First-principles data

DFT (r2SCAN) run on ZrNb₃C₂N₂ in P3m1 finished: lattice constant a = 3.084 angstrom, cell parameter along the c axis = 10.95 angstrom, ρ = 7.766 g/cc, average nearest-neighbor distance = 2.226 angstrom
DFT (LDA) run on In₂Al₂N₃P in Pmm2, ε_[100] = +1.5%, uniaxial finished: lattice constant a = 3.440 angstrom, b-axis lattice constant = 3.510 angstrom, cell parameter along the c axis = 9.677 angstrom, ρ = 5.068 g/cc, average nearest-neighbor distance = 2.039 angstrom, shortest bond length from N to its first coordination sphere = 1.931 angstrom